DFT results

## gas-phase dissociation PH2(tBu)⁺ → PH(tBu)⁺ (rearranged) + H
ωB97M-V//ωB97X-D3(BJ) results
remark: not checked against measurements
dissociation energy at 0 K: 1.57 eV

## gas-phase dissociation ZnMe(NiPr2)⁺ → Zn(NiPr2)⁺ + CH3
ωB97M-V//ωB97X-D3(BJ) results
remark: not checked against measurements; a ground state's spin is unsure
dissociation energy at 0 K: 3.23 eV

## gas-phase dissociation WOCl4(PMe3)⁺ (in loosely held pieces) → WOCl4 + PMe3⁺
ωB97M-V//ωB97X-D3(BJ) results
remark: not checked against measurements
dissociation energy at 0 K: 0.41 eV

## the gas-phase dissociation TiF(NH2)⁺ → TiF + NH2⁺
ωB97M-V//ωB97X-D3(BJ) results
remark: not checked against measurements
dissociation energy at 0 K: 8.12 eV

## gas-phase dissociation IrMeCl3⁺ → IrMeCl2⁺ + Cl
ωB97M-V//ωB97X-D3(BJ) results
remark: not checked against measurements; a ground state's spin is unsure
dissociation energy at 0 K: 2.75 eV

## the gas-phase dissociation ScI2(OH)⁺ (rearranged) → ScI2⁺ + OH
ωB97M-V//ωB97X-D3(BJ) results
remark: not checked against measurements
dissociation energy at 0 K: 3.60 eV

## gas-phase dissociation P(tBu)⁺ (rearranged) → P⁺ + tBu
ωB97M-V//ωB97X-D3(BJ) results
remark: not checked against measurements; unsure, as CCSD(T) disagrees
dissociation energy at 0 K: 5.71 eV

## gas-phase dissociation MoCpCl(CO)2⁺ → MoCl(CO)2 + Cp⁺
ωB97M-V//ωB97X-D3(BJ) results
remark: not checked against measurements; a ground state's spin is unsure
dissociation energy at 0 K: 5.28 eV

## gas-phase dissociation TiF4(PMe3)⁺ (in loosely held pieces) → TiF4 + PMe3⁺
ωB97M-V//ωB97X-D3(BJ) results
remark: not checked against measurements
dissociation energy at 0 K: 0.49 eV

## the gas-phase dissociation AlH(vinyl)⁺ → AlH + C2H3⁺
ωB97M-V//ωB97X-D3(BJ) results
remark: not checked against measurements
dissociation energy at 0 K: 4.15 eV

## H⁻ formation from gas-phase SiH3Cl⁻ by neutral loss of SiH2Cl
ωB97M-V//ωB97X-D3(BJ) results
remark: not checked against measurements; the ion is at best metastable
dissociation energy at 0 K: 2.80 eV

## gas-phase dissociation ZnMe(OCH2CF3)⁻ → ZnMe⁻ + OCH2CF3
ωB97M-V//ωB97X-D3(BJ) results
remark: not checked against measurements
dissociation energy at 0 K: 3.32 eV